Computed values

one-shot HSE06 on r2SCAN+rVV10 orbitals and geometries gives a freestanding (001)-oriented monoclinic Hf₀.₅Zr₀.₅O₂ (P21/c) thin film with a thickness of 6 cation layers (Hf and Zr on alternating planes, 2×1 lateral cell, bare faces, 1 Ca_Hf + 1 V_O in each 53 Å² cell, dopants at the film centre) (remark: not checked against measurements) a ΔE_sol per Ca, B1 CaO → m-HfO₂ of 1.141 eV per Ca.